Computed values

* monoclinic HfO2 (space group P21/c), Ba on Hf's site next to interstitial Cu, charge 0, spin 1/2, about C1 symmetry, nucleus: Hf with 7 O at 2.05 to 2.30 Å, 3.8 Å from the atom with the most spin: HSE06 spin-up minus spin-down electron count in the atom's Voronoi cell 0.004 electrons, p-orbital spin population in the atom's PAW sphere 0.001 electrons, atomic d spin population ρd (PAW sphere) 0.003 electrons
* β-N4Si3, Rh_Si, charge -1, spin 1, about C1 symmetry, nucleus: Si with 4 N at 1.66 to 1.75 Å, 3.07 Å from the atom with the most spin: DD-PBE0 on HSE06 geometries spin-up minus spin-down electron count in the atom's Voronoi cell 0.012 electrons
* 3C-CSi, Zn_Si, 3C polytype, charge 0, spin 1, about C3v symmetry, nucleus: Si with 4 C at 1.85 to 1.89 Å, 1.85 Å from the atom with the most spin, mean of 3 alike: PBEsol on HSE06 geometries spin-up minus spin-down electron count in the atom's Voronoi cell 0.004 electrons
* rutile SnO2 (space group P42/mnm), Ru on Sn's site, charge 0, spin 1, about D2h symmetry, nucleus: Ru with 6 O at 1.98 to 2.01 Å, part of the defect and with the most spin: PBEsol on HSE06 geometries spin-up minus spin-down electron count in the atom's Voronoi cell 1.407 electrons
* A-type La2O3, Sr_La–N_O complex, charge +3, spin 1/2, on the O site with 4 La at a mean 2.39 Å, about C1 symmetry, nucleus: La with 6 O at 2.34 to 2.64 Å and 1 N at 3.29 Å, 3.29 Å from the atom with the most spin: r²SCAN on HSE06 geometries spin-up minus spin-down electron count in the atom's Voronoi cell 0.004 electrons
* ordered Hf0.5Zr0.5O2 (space group No. 7), V_O–Y_Zr complex, polar orthorhombic phase, Hf and Zr in alternate (001) planes, charge 0, spin 1/2, on the O site with 1 Hf and 2 Zr at a mean 2.11 Å, about C1 symmetry, nucleus: Hf with 6 O at 2.03 to 2.20 Å, with the most spin: HSE06 spin-up minus spin-down electron count in the atom's Voronoi cell 0.234 electrons, atomic s spin population ρs (PAW sphere) 0.004 electrons, p-orbital spin population in the atom's PAW sphere 0.006 electrons, atomic d spin population ρd (PAW sphere) 0.096 electrons
* hafnon (HfO4Si), P_Si–B_Si complex, charge +1, spin 1/2, about Cs symmetry, nucleus: Si with 4 O at 1.62 to 1.63 Å, 3.22 Å from the atom with the most spin: r²SCAN on HSE06 geometries spin-up minus spin-down electron count in the atom's Voronoi cell -0.001 electrons
* zinc-blende SiGe (space group F-43m), Ga on Si's site next to interstitial H, an ordered alloy, charge -1, spin 1/2, about Cs symmetry, nucleus: Ge with 4 Si at 2.39 to 2.40 Å, 5.8 Å from the atom with the most spin, mean of 2 alike: DD-PBE0 on HSE06 geometries (remark: this charge is never the stable one; probably depends on the cell's size) spin-up minus spin-down electron count in the atom's Voronoi cell 0.010 electrons
* monoclinic O2Zr (space group No. 14), Sc_Zr–Al_Zr complex, charge -1, spin 1/2, about C1 symmetry, nucleus: Sc with 7 O at 2.06 to 2.37 Å, part of the defect, 2.37 Å from the atom with the most spin: DD-PBE0 on HSE06 geometries (remark: this charge is never the stable one) spin-up minus spin-down electron count in the atom's Voronoi cell -0.007 electrons
* GaP, O_P–N_P complex, charge 0, spin 1/2, about Cs symmetry, nucleus: Ga with 1 N at 2.02 Å and 3 P at 2.38 to 2.40 Å, 3.35 Å from the atom with the most spin: HSE06 spin-up minus spin-down electron count in the atom's Voronoi cell 0.017 electrons, atomic s spin population ρs (PAW sphere) 0.006 electrons, p-orbital spin population in the atom's PAW sphere 0.010 electrons, atomic d spin population ρd (PAW sphere) 0.003 electrons
* cubic diamond (C), C_i–S_C complex, charge +1, spin 1/2, about C1 symmetry, nucleus: C with 3 C at 1.43 to 1.53 Å and 1 S at 1.65 Å, 2.19 Å from the atom with the most spin: r²SCAN on HSE06 geometries spin-up minus spin-down electron count in the atom's Voronoi cell 0.040 electrons
* BN (space group F-43m), Mg on B's site next to Mg on B's site, charge 0, spin 1, about C2v symmetry, nucleus: B with 4 N at 1.47 to 1.59 Å, 1.47 Å from the atom with the most spin, mean of 2 alike: r²SCAN on HSE06 geometries (remark: probably depends on the cell's size) spin-up minus spin-down electron count in the atom's Voronoi cell -0.006 electrons
* AlN, V_N–Si_Al complex, charge -3, spin 1/2, about Cs symmetry, nucleus: Si with 3 Al at 2.32 to 2.35 Å and 2 N at 2.65 to 2.66 Å, part of the defect and with the most spin: r²SCAN on HSE06 geometries spin-up minus spin-down electron count in the atom's Voronoi cell 0.406 electrons
* AsGa, V_Ga–Sn_Ga complex, charge -1, spin 1/2, about C1 symmetry, nucleus: As with 3 Ga at 2.45 to 2.46 Å, with the most spin: HSE06 (remark: probably depends on the cell's size; sensitive to the k-mesh) spin-up minus spin-down electron count in the atom's Voronoi cell 0.465 electrons, atomic s spin population ρs (PAW sphere) 0.021 electrons, p-orbital spin population in the atom's PAW sphere 0.233 electrons, atomic d spin population ρd (PAW sphere) -0.001 electrons
* GaN, Fe_Ga–F_N complex, charge +2, spin 5/2, about Cs symmetry, nucleus: Fe with 3 N at 1.91 to 1.92 Å and 1 F at 2.10 Å, part of the defect and with the most spin: HSE06 spin-up minus spin-down electron count in the atom's Voronoi cell 4.139 electrons, atomic s spin population ρs (PAW sphere) 0.032 electrons, p-orbital spin population in the atom's PAW sphere 0.085 electrons, atomic d spin population ρd (PAW sphere) 3.929 electrons
* corundum (Al2O3), Y_Al–Si_Al complex, charge 0, spin 1/2, about C3 symmetry, nucleus: Y with 6 O at 2.14 to 2.17 Å, part of the defect, 2.78 Å from the atom with the most spin: DD-PBE0 on HSE06 geometries (remark: this charge is never the stable one) spin-up minus spin-down electron count in the atom's Voronoi cell 0.057 electrons
* tetragonal O3SrTi (space group No. 140), Ru_Ti, charge 0, spin 1, about C1 symmetry, nucleus: Sr with 12 O at 2.65 to 2.87 Å, 3.39 Å from the atom with the most spin: PBEsol on HSE06 geometries (remark: some of the distortion may be the host's own) spin-up minus spin-down electron count in the atom's Voronoi cell 0.003 electrons
* Si, Bi_Si–Au_Si complex, charge +1, spin 3/2, about C3v symmetry, nucleus: Au with 3 Si at 2.41 Å and 1 Bi at 2.75 Å, part of the defect and with the most spin: DD-PBE0 on HSE06 geometries (remark: the ground state is unsure) spin-up minus spin-down electron count in the atom's Voronoi cell 0.424 electrons
* beta-Ga2O3, Mg_Ga–Fe_Ga complex, charge -1, spin 5/2, on the Ga site with 6 O at a mean 2.00 Å and the Ga site with 6 O at a mean 2.00 Å, about C1 symmetry, nucleus: Fe with 6 O at 1.89 to 2.17 Å, part of the defect and with the most spin: r²SCAN on HSE06 geometries spin-up minus spin-down electron count in the atom's Voronoi cell 4.185 electrons
* Ge, V_Ge–Bi_Ge complex, at the measured lattice, charge 0, spin 1/2, about Cs symmetry, nucleus: Ge with 4 Ge at 2.45 to 2.46 Å, 4.18 Å from the atom with the most spin, mean of 2 alike: r²SCAN on HSE06 geometries (remark: probably depends on the cell's size; sensitive to the k-mesh) spin-up minus spin-down electron count in the atom's Voronoi cell 0.029 electrons